Within DFT (PBE), lanthanum scandium gallium oxide (LaScGa2O6) (P4/mmm, #123) (using the LaYGa2O6 cell parameters) is found to have an average electron effective mass of 0.94 mₑ.
intermetallic K2AgBi (Cmcm, #63) (+1.5% strain along the [100] axis, no transverse cell relaxation) was studied in DFT (PBE), where its average electron effective mass equals 0.16 mₑ.
Within r2SCAN meta-GGA, rubidium silver tantalum sulfide (Rb2AgTaS4) (Fddd, #70) (using the Cs2AgTaS4 cell parameters) (remark: doubtful) is found to have an average electron effective mass of 1.50 mₑ.
Within r2SCAN meta-GGA, GeSiO4 (Cmmm, #65) (+2% uniaxial deformation along [100]) is found to have an average electron effective mass of 0.36 mₑ.
Within r²SCAN+rVV10, a 2D sheet of zirconium hafnium sulfide (ZrHf2S6) (remark: doubtful) is found to have an average electron effective mass of 0.46 mₑ.
FeC2N2Te2 (C2/m, #12) was studied in rev-vdW-DF2 (remark: doubtful), where its average electron effective mass equals 0.53 mₑ.
A sheet of GeTe (+1.5% biaxial strain in its plane) was studied in DFT (PBEsol), where its average electron effective mass equals 0.09 mₑ.
barium strontium zirconium oxide (BaSrZr2O6) (Amm2, #38) was studied in WC, where its average electron effective mass equals 0.52 mₑ.
A 2D sheet of BiSb3S3Te3 (biaxial in-plane strain ε = +6%) was studied in DFT (PBE), where its average electron effective mass equals 0.16 mₑ.
Within DFT (PBE), PbBr2 (R-3m) is found to have an average electron effective mass of 0.45 mₑ.
gallium aluminum phosphide (Ga5AlP6) (C222, #21) (-1.2% (001) biaxial strain) was studied in PBEsol+D3(BJ), where its average electron effective mass equals 0.34 mₑ.
Within DFT (PBEsol), barium titanium tin oxide (Ba3Ti2SnO9) (P4/mmm, #123) (pressure: 4 GPa) is found to have an average electron effective mass of 0.63 mₑ.
PbGeO2 (P4/nmm, #129) was studied in DFT-LDA, where its average electron effective mass equals 0.37 mₑ.
Zr3Ge3N8 (R3, #146) was studied in DFT (PBEsol), where its average electron effective mass equals 0.34 mₑ.
Within GFN1-xTB (tight binding), 8H-SiC is found to have an average electron effective mass of 0.53 mₑ. In experiments on SiC (phase not stated), the electron mass is 0.6 m_e.
Within WC, α-GaLiO2 (R-3m, #166) (+2.4% uniaxial deformation along [11-20]) is found to have an average electron effective mass of 0.39 mₑ.
Within SCAN, NaCuCdTe2 (P-4m2) is found to have an average electron effective mass of 0.08 mₑ.
cesium rubidium lead chloride (CsRbPbCl6) (F-43m, #216) was studied in DFT (PBEsol), where its average electron effective mass equals 0.42 mₑ.
intermetallic CsAu (Pm-3m, #221) was studied in optB88-vdW, where its average electron effective mass equals 0.22 mₑ.
SiSn (R3m, #160) was studied in optB88-vdW (remark: doubtful: the gap is so narrow that the bands may be inverted), where its average electron effective mass equals 0.12 mₑ.
B3N2As (Cm, #8) was studied in mBJ, where its average electron effective mass equals 0.52 mₑ.
Ga3AlN4 (Pm) (-2% biaxial strain in the (001) plane) was studied in RPBE, where its average electron effective mass equals 0.22 mₑ.
LaScAl2O6 (I-42m) was studied in r2SCAN meta-GGA, where its average electron effective mass equals 1.29 mₑ.
Within DFT (PBE), orthorhombic SnSe (Pnma, #62) ([001], [100] shear strain component = +2.25%) is found to have an average electron effective mass of 0.15 mₑ.
Y2NBr3 (Ibam, #72) (pressure: 3 GPa) was studied in r2SCAN meta-GGA, where its average electron effective mass equals 1.05 mₑ.
indium aluminum arsenide (In2AlAs3) (Pm, #6) (-2.4% uniaxial deformation along [100]) was studied in r2SCAN meta-GGA, where its average electron effective mass equals 0.06 mₑ.
Within WC, a 2D sheet of tin oxide (SnO) (in-plane uniaxial ε = +1%, ⊥ shortest lattice translation) is found to have an average electron effective mass of 0.43 mₑ.
NbTa2PO10 (Pm, #6) was studied in DFT (PBE) (remark: doubtful), where its average electron effective mass equals 1.30 mₑ.
Within DFT-LDA, GeSiAs2O (Cc, #9) (-1.2% (100) biaxial strain) is found to have an average electron effective mass of 0.32 mₑ.
Within DFT (PBEsol), indium gallium phosphide (In4GaP5) (Imm2, #44) is found to have an average electron effective mass of 0.06 mₑ.
Within DFT (PBE), mercury scandium sulfide (HgSc2S4) (P-42m, #111) is found to have an average electron effective mass of 0.28 mₑ.
Within DFT (PBE), h-BN (-2.4% strain along the [11-20] axis, no transverse cell relaxation) is found to have an average electron effective mass of 0.53 mₑ.